dissociative electron ionisation of an isolated SiFCl molecule giving neutral SiF, Cl⁺ and 2 outgoing electrons / CCSD(T)//ωB97X-D3(BJ) (remark: not checked against measurements) / thermodynamic threshold energy at 0 K 17.52 eV
gas-phase reaction [Zn(SH)2]2 → 2 Zn(SH)2 / ωB97M-V//PBE0-D3(BJ) (remark: not checked against measurements) / heat of dissociation at 298 K 98.4 kJ mol⁻¹ / ΔG (298 K, 1 bar) 46 kJ mol⁻¹ / ΔG (500 K, 1 bar) 9 kJ mol⁻¹ / ΔG (700 K, 1 bar) -28 kJ mol⁻¹
clean Mo(110), reaction Si(nBu)(OH)3 → C4H11O3Si* + H* (by O-H scission; Si(nBu)(OH)3 = butyltrihydroxysilane), 1.12 nm² slab cell, gas phase at 10 Pa / transition-state theory on rev-vdW-DF2//r²SCAN+rVV10 (remark: this method missed its lab check on sticking probabilities; with estimated vibrations) / common logarithm of the net per-site reaction rate in s⁻¹ at 150 °C, competition from other reactions ignored 4.3 / common logarithm of the net per-site reaction rate in s⁻¹ at 250 °C, competition from other reactions ignored 4.3 / common logarithm of the net per-site reaction rate in s⁻¹ at 350 °C, competition from other reactions ignored 4.3 / common logarithm of the net per-site reaction rate in s⁻¹ at 450 °C, competition from other reactions ignored 4.2
gas-phase dissociative ionization e⁻ + Sn(CH2SiMe3)Cl3 → SnCl3 + CH2SiMe3⁺ (rearranged) + 2 e⁻ / B2GP-PLYP-D3(BJ)//ωB97X-D3(BJ) (remark: not checked against measurements) / thermodynamic threshold energy at 0 K 9.50 eV
the gas-phase dissociative ionization e⁻ + WO2(NMe2) → WO(NMe2) + O⁺ + 2 e⁻ / PBE0-D3(BJ)//ωB97X-D3(BJ) (remark: not checked against measurements) / thermodynamic threshold energy at 0 K 21.18 eV
vanadium–osmium neutral-atom pair in isolation, lowest electronic state found, relative to the separated-atom limit / scalar-relativistic r²SCAN (remark: not checked against measurements; r2SCAN's free V atom has a configuration that isn't the lowest in CCSD(T); lacks spin-orbit coupling, which matters here) / interatomic potential at 1.6 Å -1.100 eV / interatomic potential at 1.8 Å -3.742 eV
Ru monomer at an A step (square microfacet) on Ru(0001), with Ge at every third edge site / transition-state theory on r²SCAN+rVV10 with PBEsol's prefactor (remark: this method missed its lab check on barriers; the program warned about an electronic state; functionals disagree on its spin; the slab's magnetism may be an artefact; the added element's arrangement is assumed) / hopping rate per path for step descent at 25 °C 0.014 s⁻¹ / hopping rate per path for step descent at 100 °C 10 s⁻¹ / hopping rate per path for step descent at 250 °C 19000 s⁻¹ / hopping rate per path for step descent at 400 °C 1.2e+06 s⁻¹
oxidative attack of aqueous H₂SO₅ on the Si–C bond of the SiF₃-CH₃ cluster used to model a low-κ organosilicate, multi-step oxidation pathway, 3 extra explicit waters, 1 mol L⁻¹ pre-associated etchant / ωB97M-V/SMD//B3LYP-D4 (remark: this method missed its lab check; the change with temperature is unreliable; B3LYP-D4 and ωB97M-V disagree, so the saddle may be misplaced; probably too high, as this functional overestimates saddles with a long O-O bond) / ΔG‡(80 °C, largest rise from reactants or any earlier minimum) 169.4 kJ mol⁻¹ / per-bond log10 TST rate (rate in s⁻¹) for 1 M preassociated etchant at T = 80 °C -12.2 / ΔG‡(130 °C, largest rise from reactants or any earlier minimum) 179.1 kJ mol⁻¹ / per-bond log10 TST rate (rate in s⁻¹) for 1 M preassociated etchant at T = 130 °C -10.3
2×1-reconstructed (100) face of germanium with one hydrogen atom chemisorbed on every dimer atom, gain peak (mostly the N-C stretch of CH2 bonded to C and N) in the infrared difference spectrum (after less before, reacting groups only, field normal to the surface, 20 cm-1 line width) of the step Ge-H* + Hf(NEtMe)4 → Ge-Hf(NEtMe)3* + HNEtMe, 1.3 nm² surface cell / r²SCAN+rVV10 (remark: not checked against measurements; this method's intensities are noisy on Si and Ge, and weak ones by twofold or more; the product may have lower forms) / IR band strength gained per cell, quoted for a single line with the same peak height 13 km/mol
InGaZnO₄ quenched into the amorphous state at 270 K ps⁻¹, O atom (bonded to 1 In and 2 Ga; 2.70 Å from the defect) at an O vacancy holding one H (charge -1; as H on metal; the missing O was bonded to 2 In and 1 Ga; nearest metals In at 1.8 Å, Ga at 2.1 Å, In at 2.4 Å, In at 3.5 Å and Ga at 3.5 Å) / LAK on r²SCAN geometries (remark: such values missed their lab check; a learned potential made the glass; it may ionize in a larger cell; metals trap two of the electrons, and in HSE06 such forms are almost never as stable as charge +1) / ¹⁷O quadrupole coupling constant (C_Q) 5.88 MHz
baddeleyite (zirconia), carbon dopant on an oxygen site (CO), charge +1, spin 1/2, on the O site with 3 Zr at a mean 2.09 Å, about C1 symmetry, nucleus: O with 4 Zr at 2.12 to 2.30 Å, 2.6 Å from the atom with the most spin / r²SCAN on HSE06 geometries (remark: this charge is never the stable one; in a test radical the isotropic part was over 25% off the all-electron value) / isotropic part of the ¹⁷O hyperfine tensor -11.0 MHz / anisotropic ¹⁷O hyperfine coupling constant b (A∥ = a + 2b) -3.38 MHz
non-crystalline In–Ga–Zn oxide with [In]:[Ga]:[Zn] = 10:1:1, O atom (bonded to 4 In; 1.57 Å from the defect) at interstitial H (charge -1; as a hydroxyl; nearest metals In at 2.6 Å, In at 2.7 Å, In at 2.7 Å, In at 2.8 Å and In at 2.9 Å) / DFT (r2SCAN) (remark: not checked against measurements; a learned potential made the glass; it may ionize in a larger cell; metals trap two of the electrons, and in HSE06 such forms are almost never as stable as charge +1; without the cell's charged background, about 0.2 eV higher per unit of positive charge; with the core hole its sign may differ) / initial-state O 1s core-level shift (CLS) from the mean O binding energy in the defect-free film 0.19 eV / O 1s BE shift (initial state only, same atom, defective minus pristine) 0.21 eV
amorphous In-Zn oxide (In:Zn = 1:5), O atom (bonded to 3 In and 1 Zn at 2.07 to 2.20 Å), defect-free, quenched sample 2 / r²SCAN with semicore states (remark: such values missed their lab check; a learned potential made the glass) / ¹⁷O quadrupole coupling constant (C_Q) 2.76 MHz
wurtzite aluminum nitride, chlorine dopant on a nitrogen site (ClN), charge state +2, free-carrier scattering neglected, defect concentration 1 × 10²⁰ cm⁻³, directionally averaged / HSE06 (partly with r²SCAN force constants) + T-matrix and Boltzmann transport (remark: the same calculation in r2SCAN missed its lab check on dopants that give free carriers; the defect's scattering is probably a little low) / lattice thermal conductivity κ_L at 200 K 273 W/mK / lattice thermal conductivity κ_L at 400 K 125 W/mK / lattice thermal conductivity κ_L at 600 K 85.9 W/mK
the reaction Rh(cyclo[CCH2CH2CHCHCH2CH2CH])(acac)* → Rh(acac)* + cyclo[CCH2CH2CHCHCH2CH2CH]* on Rh(211), acac: acetylacetonate / rev-vdW-DF2 (remark: this method puts whole depositions too far uphill) / Δ_rE for separately adsorbed species -0.37 eV
SrTiO₃ in non-crystalline form, reaction Sr-O + H2O → Sr-OH + H-O of one molecule with one Sr-O bond, for one 2.63 Å bond chosen for a low-energy transition state, attacked Sr bonded to 7 O, leaving O bonded to 1 Ti and 3 Sr at 90°, 118° and 145° to that bond / r²SCAN+rVV10 (remark: barely checked against measurements; a learned potential made the glass; other bonds change too; probably about 0.2 eV too low, to judge by coupled cluster on molecules; the search is unsure in glasses with a metal; next to no barrier is left with zero-point energy; the attacked bond doesn't fully break) / ΔE‡ relative to the molecule's lowest minimum beside the bond 0.03 eV